{"formula": "TlGdSe2", "sg": "R-3m", "xc": "r2SCAN+rVV10", "mean atoms-in-molecules (AIM) basin volume for Tl [Å³]": 30.7, "mean atoms-in-molecules (AIM) basin volume for Gd [Å³]": 17.6, "mean atoms-in-molecules (AIM) basin volume for Se [Å³]": 34.0}
{"formula": "ordered Mg0.5Zn0.5Ni", "sg": "I4/mmm", "xc": "DFT (r2SCAN)", "mean atoms-in-molecules (AIM) basin volume for Mg [Å³]": 5.0, "mean atoms-in-molecules (AIM) basin volume for Ni [Å³]": 15.6, "mean atoms-in-molecules (AIM) basin volume for Zn [Å³]": 13.5}
{"formula": "ordered Hf0.5Ti0.5Pt3", "sg": "P4/mmm", "xc": "DFT (r2SCAN)", "mean atoms-in-molecules (AIM) basin volume for Hf [Å³]": 11.3, "mean atoms-in-molecules (AIM) basin volume for Ti [Å³]": 8.9, "mean atoms-in-molecules (AIM) basin volume for Pt [Å³]": 17.4}
{"formula": "MgPb2Cs3F9", "sg": "P-3m1", "xc": "DFT (r2SCAN)", "mean atoms-in-molecules (AIM) basin volume for Cs [Å³]": 33.4, "mean atoms-in-molecules (AIM) basin volume for Pb [Å³]": 20.4, "mean atoms-in-molecules (AIM) basin volume for Mg [Å³]": 4.6, "mean atoms-in-molecules (AIM) basin volume for F [Å³]": 15.8}
{"formula": "Ba6Sn2N", "sg": "P21/c", "xc": "DFT (r2SCAN)", "mean atoms-in-molecules (AIM) basin volume for Ba [Å³]": 33.4, "mean atoms-in-molecules (AIM) basin volume for Sn [Å³]": 64.4, "mean atoms-in-molecules (AIM) basin volume for N [Å³]": 18.8}
{"formula": "CsNaHgF6", "sg": "P312", "xc": "DFT (r2SCAN)", "mean atoms-in-molecules (AIM) basin volume for Cs [Å³]": 37.5, "mean atoms-in-molecules (AIM) basin volume for Na [Å³]": 8.3, "mean atoms-in-molecules (AIM) basin volume for Hg [Å³]": 14.3, "mean atoms-in-molecules (AIM) basin volume for F [Å³]": 17.9}
{"formula": "AgPtS2O8", "sg": "C2/m", "xc": "DFT (r2SCAN)", "mean atoms-in-molecules (AIM) basin volume for Ag [Å³]": 19.7, "mean atoms-in-molecules (AIM) basin volume for Pt [Å³]": 14.5, "mean atoms-in-molecules (AIM) basin volume for S [Å³]": 3.8, "mean atoms-in-molecules (AIM) basin volume for O [Å³]": 14.1}
{"formula": "Sn2Pt2Ba", "sg": "P4/nmm", "xc": "DFT (r2SCAN)", "mean atoms-in-molecules (AIM) basin volume for Ba [Å³]": 25.4, "mean atoms-in-molecules (AIM) basin volume for Pt [Å³]": 26.8, "mean atoms-in-molecules (AIM) basin volume for Sn [Å³]": 21.2}
{"formula": "AgEuP", "sg": "P63/mmc", "xc": "DFT (r2SCAN)", "mean atoms-in-molecules (AIM) basin volume for Eu [Å³]": 19.8, "mean atoms-in-molecules (AIM) basin volume for Ag [Å³]": 21.1, "mean atoms-in-molecules (AIM) basin volume for P [Å³]": 25.5}
{"formula": "Ba2V2Te2O11", "sg": "P21/m", "xc": "DFT (r2SCAN)", "mean atoms-in-molecules (AIM) basin volume for Ba [Å³]": 25.0, "mean atoms-in-molecules (AIM) basin volume for V [Å³]": 7.7, "mean atoms-in-molecules (AIM) basin volume for Te [Å³]": 17.0, "mean atoms-in-molecules (AIM) basin volume for O [Å³]": 16.2}
{"formula": "Rb3KU2Se6", "sg": "C2/m", "xc": "r2SCAN+rVV10", "mean atoms-in-molecules (AIM) basin volume for Rb [Å³]": 29.4, "mean atoms-in-molecules (AIM) basin volume for K [Å³]": 20.9, "mean atoms-in-molecules (AIM) basin volume for U [Å³]": 21.6, "mean atoms-in-molecules (AIM) basin volume for Se [Å³]": 40.0}
{"formula": "rubidium metaborate", "sg": "R-3c", "xc": "DFT (r2SCAN)", "mean atoms-in-molecules (AIM) basin volume for Rb [Å³]": 25.5, "mean atoms-in-molecules (AIM) basin volume for B [Å³]": 1.8, "mean atoms-in-molecules (AIM) basin volume for O [Å³]": 18.6}